| formula | symmetry | system | method | remark | result |
|---|---|---|---|---|---|
| AlOF | Pnma | - | r2SCAN+rVV10 | - | calculated density 3.44 g/cm3; decomposition energy ΔE_d (compound minus competing phases) 85 meV per atom; cohesive energy E_c 6.01 eV atom⁻¹ |
| Sc3AlC3 (scandium aluminum carbide) | #62 | - | DFT-r2SCAN | - | cell volume per atom 12.8 Å3/atom |
| Ta8InTe (tantalum indium telluride) | #84 | - | r2SCAN+rVV10 | - | shear modulus 82 GPa; Young's modulus 215 GPa |
| Ag2InAlO4 | P-3m1 | (11-20) surface | DFT-r2SCAN | - | E_surf 0.77 J/m^2 |
| SrHf2O5 (strontium hafnium oxide) | #38 | (010) surface plane | DFT-r2SCAN | - | ionization potential (IP) 5.06 eV |
| CaMgMnO4 (calcium magnesium manganese oxide) | #26 | - | r2SCAN+U | the magnetic order is undecided | largest local moment 2.66 μ_B; μ_0M 0.49 T; lowest energy among non-FM spin configurations, referenced to FM -0.3 meV per magnetic atom |
| Ta2B2C | R-3m | - | DFT-r2SCAN | - | calculated density 13.26 g/cm3; decomposition energy ΔE_d (compound minus competing phases) 45 meV per atom; cohesive energy E_c 7.87 eV atom⁻¹; Fermi-level density of states 0.28 per eV per atom |
| pyrite-type palladium diantimonide | - | - | DFT-r2SCAN | - | formation energy from the elements -0.34 eV atom⁻¹ |